{"formula": "ScMnB2", "sg": "P63/mmc", "xc": "DFT-PBE", "total magnetic moment per atom [μB/atom]": 0.0}
{"formula": "RbScV2O7", "sg": "P2/c", "xc": "PBE+U", "total magnetic moment per atom [μB/atom]": 0.0}